First-principles data

Task: estimate the PET-OMat-S (machine-learned potential) result for the (001) surface of tetragonal C4NbZr4 (I4/m, No. 87) (4.7 Å slab).
Answer: surface energy γ 1.62 J/m²

Q: What does SevenNet-l3i5 (machine-learned potential) give for the (010) surface of CuAlSTe (Cc) (4.0 Å film)?
A: The surface energy γ is 0.21 J/m².

Task: estimate the BEEF-vdW result for the (11-20) surface of trigonal Cl6CsInZn (P312, No. 149) (12.9 Å slab) (remark: doubtful: it includes the strain energy of another functional's geometry).
Answer: surface energy γ 0.09 J/m²

Q: What does r²SCAN give for the (010) surface of monoclinic Al2In3PSb4 (Cm, No. 8) (8.8 Å slab)?
A: The surface energy γ is 0.49 J/m².

Q: What does r2SCAN+rVV10+SOC give for the (100) surface of tetragonal AgCaCuSi2 (I-4m2, No. 119) (8.2 Å slab)?
A: The surface energy γ is 1.36 J/m².

Q: What does r²SCAN give for the (11-20) surface of rhombohedral AsGaSZn (R3m, No. 160) (17.6 Å slab)?
A: The surface energy γ is 0.59 J/m².

Task: estimate the LDA result for the (101) surface of MoCo3Al2 (P4/mmm) (13.1 Å film) (remark: doubtful: it includes the strain energy of another functional's geometry).
Answer: surface energy γ 3.16 J/m²

Task: estimate the HSEsol result for the (110) surface of orthorhombic Al2CuMgPd2Y3 (Amm2, No. 38) (5.7 Å slab) (remark: doubtful: it includes the strain energy of another functional's geometry).
Answer: surface energy γ 1.48 J/m²

Task: estimate the PBEsol result for the (10-10) surface of trigonal AsS2Y3 (P-3m1, No. 164) (3.4 Å slab).
Answer: surface energy γ 1.31 J/m²

Task: estimate the r²SCAN result for the (100) surface of orthorhombic AlBiO3 (Pnma, No. 62) (8.1 Å slab).
Answer: surface energy γ 1.13 J/m²

Task: estimate the r²SCAN result for the (100) surface of monoclinic Ir2Sn3 (C2/c, No. 15) (9.9 Å slab).
Answer: surface energy γ 1.06 J/m²

Q: What does PBEsol give for the (10-10) surface of trigonal In6MgNiSr2 (P-3m1, No. 164) (17.9 Å slab)?
A: The surface energy γ is 0.69 J/m².